Simulation summary

Task: estimate the DFT (r2SCAN) result for Cl1 La5 Os1 S3 (R3m).
Answer: shear modulus of elasticity 26 GPa and Young's modulus 68 GPa

Q: What does DFT-PBE give for Cl3 Cs1 Sr1 (Cmcm)?
A: The formation energy is -2.35 eV/atom.